Simulation summary

According to MS1, tetragonal intermetallic HfZrAg in P4/nmm, no. 129 has an electronic DOS in a window of about ±0.4 eV centered on the Fermi energy of 0.898 states/eV per atom. At the DFT-PBEsol level, monoclinic CdMgZn4Te6 (cadmium magnesium zinc telluride) in Cm, no. 8 shows a formation enthalpy of -0.45 eV/atom. At the DFT-r2SCAN level, a neutral Sr vacancy in Sr3NiPtO6 in R-3c (44-atom cell) shows a mean outward displacement of first-shell atoms from the defect site of 0.133 angstrom and a displacement d_max of the most displaced host atom of 0.230 angstrom. At the DFT-r2SCAN level, Mg substituting for Cu in CuAl2O4 in I41/amd (1 in 4) shows a spin polarisation of the electronic states near the Fermi level of -91.05 %, a total spin moment per cell of 3 μ_B and a max. atomic spin moment m_s of 0.721 μ_B. At the SevenNet-l3i5 (machine-learned potential) level, eta-Cu3OTi3 shows a formation enthalpy of -0.86 eV/atom. At the DFT-PBEsol level, the orthorhombic OSr2Te (110) surface in Cmcm, no. 63 (16.2-Å-thick slab) shows an IP of 4.34 eV. According to DFT-HSE06, Ti-site Cr (Cr(Ti)) in 211 MAX phase AlCTi2 (1 in every 16 substituted) has an electronic DOS in a window of about ±0.4 eV centered on the Fermi energy of 0.283 states/eV per atom. At the DFT-PBEsol level, tetragonal YSc2GaC (yttrium scandium gallium carbide) in P4/mmm, no. 123 shows an electronic DOS in a window of about ±0.4 eV centered on the Fermi energy of 0.417 states/eV per atom, a G_VRH of 79.67 GPa, a Hill-averaged Young's modulus of 188.3 GPa, a C11 of 218.8 GPa, a C12 of 51.41 GPa and a C13 of 30.43 GPa. According to DFT-HSE06, VPd6Cu5 in Cmmm has a calculated band gap of 0.00 eV. According to PBEsol+DMFT, the tetragonal intermetallic YTi2Al4 (100) surface in I4/mmm, no. 139 (6.8-Å-thick slab) has a largest lasting magnetic moment of any d shell in the paramagnetic regime of 0.350 μ_B, a largest unscreened (instantaneous) d-shell local moment of 1.697 μ_B and a quasiparticle mass enhancement 1/Z of 1.178. At the DFT-r2SCAN level, Pb substituting for Al in YSc2Al in P4mm (1 in 8) shows a length of lattice vector a of 3.409 angstrom, a length of lattice vector c of 8.477 angstrom, an average distance from the dopant site to its 12 nearest neighbors of 3.240 angstrom and a relative variation of the volume per atom of 1.062 %. At the DFT-HSE06 level, monoclinic ScBiS2 (scandium bismuth sulfide) in C2/c, no. 15 shows a calculated band gap of 0.00 eV.